Computed values

Formula	Method	Remark	Result
Pm-3m ZrIr3(100) with a Pm-3m HfIr3(100) overlayer, coincidence cell 2	r2SCAN+rVV10	-	work of separation 7.19 J/m2; closest atomic contact across the interface 2.77 angstrom; contact potential across the interface -0.279 eV
Ia-3d Gd3Ga5O12(110) on F-43m InP(110)	r2SCAN+rVV10	-	work of separation 1.18 J/m2; closest atomic contact across the interface 2.10 angstrom; interfacial dipole energy -1.25 eV
P21/m MoTe2(001) with a Pm-3m TmMg(100) overlayer, coincidence cell 2	r2SCAN+rVV10	-	work of separation 1.71 J/m2; closest atomic contact across the interface 2.83 angstrom; contact potential across the interface -1.63 eV
Pnma La2TiO5(010) with a R-3m NaHoS2(10-14) overlayer	r2SCAN+rVV10	-	work of separation 0.800 J/m2; closest atomic contact across the interface 2.21 angstrom; interfacial dipole energy 1.69 eV
P2/c ScTaO4(010) with an I4/mcm W5Si3(100) overlayer	r2SCAN+rVV10	this method failed a lab check: work of separation	work of separation 1.59 J/m2
P42/nmc ZrO2(100) with an I-42m Cu2ZnGeS4(110) overlayer, coincidence cell 3	r2SCAN+rVV10	-	work of separation 0.836 J/m2; closest atomic contact across the interface 1.96 angstrom; interfacial dipole energy 1.10 eV
Fm-3m HgPo(100) with an I4/mmm TiH2(112) overlayer	r2SCAN+rVV10	-	work of separation 1.41 J/m2; closest atomic contact across the interface 2.82 angstrom; contact potential across the interface -1.37 eV
Cmcm CaTi2O4(001) with an Im-3m Na(110) overlayer	r2SCAN+rVV10	-	work of separation 0.745 J/m2; closest atomic contact across the interface 2.29 angstrom; contact potential across the interface 0.118 eV
R-3m Sr2NI(10-14) on I-42d CuInSe2(110), fit 2	r2SCAN+rVV10	-	work of separation 0.689 J/m2; closest atomic contact across the interface 2.11 angstrom; interfacial dipole energy -1.92 eV
Pnnm Pd2B(101) with a Fm-3m Pt(111) overlayer, coincidence cell 4	r2SCAN+rVV10	-	work of separation 3.82 J/m2; closest atomic contact across the interface 2.05 angstrom; contact potential across the interface 0.656 eV
Imma MgB7(011) with a Pbcn W2C(010) overlayer	r2SCAN+rVV10	this method failed a lab check: work of separation	work of separation 3.96 J/m2
P3121 BaZnO2(10-12) with a P42/ncm AuI(001) overlayer, coincidence cell 2	r2SCAN+rVV10	-	work of separation 0.325 J/m2; closest atomic contact across the interface 2.54 angstrom; interfacial dipole energy 0.870 eV